Calculated properties

ScMnSb₂ (P3̄m1)
functional: PBEsol
formation energy from the elements: -0.44 eV per atom

MnMg₄STe₄ (I4̄)
functional: B3PW91
largest local magnetic moment (spin contribution): 4.450 Bohr magnetons

V6NiSi (Pm-3)
functional: r2SCAN
remark: doubtful: it includes the strain energy of another functional's geometry
formation energy from the elements: -0.30 eV per atom

Ga₂MgSe₃Te (P1), P1 order with 42% unlike pairs
functional: PET-OMat-S (machine-learned potential)
vt (polycrystal): 1.956 km s⁻¹
elastic-constant Debye temperature TD: 212.7 K

In₃Pt₃Sc₂Zr (Amm2)
functional: r2SCAN
formation energy from the elements: -1.01 eV per atom

ZnTiLa₂As₂O₂ (P4̄m2), on the lattice of La2TiZnSb2O2
functional: PBEsol+U
density of states N(E) averaged over approximately EF ± 0.2 eV: 0.559 states/eV per atom

BiSeBr (P2₁/m), on the lattice of BiSeI
functional: HSE06+D3
threshold energy for strong absorption (10 per micrometer): 3.239 eV
optical reflectivity at a wavelength of 589 nm: 21.79 %
real refractive index (589 nm): 2.751
imaginary refractive index (589 nm): 0.000
real refractive index (193 nm): 0.836
imaginary refractive index (193 nm): 2.345

AlTlRb₂Cl₆ (P4/mmm)
functional: r2SCAN
formation energy from the elements: -1.63 eV per atom